Calculated properties

Formula	Space group	Theory	Remark	Formation energy per atom [eV per atom]
TaPtS2Se2	P2/m	HSE06+D3(BJ)	doubtful: it includes the strain energy of another functional's geometry	-0.6
Se3 W1	P-42<sub>1</sub>m	r²SCAN+rVV10	doubtful: it includes the strain energy of another functional's geometry	0.2
Cs3RbK2BiAs	P3m1	DFT-PBEsol	-	-0.3
Au8Zn2Al	C2/m	DFT-HSE06	-	-0.2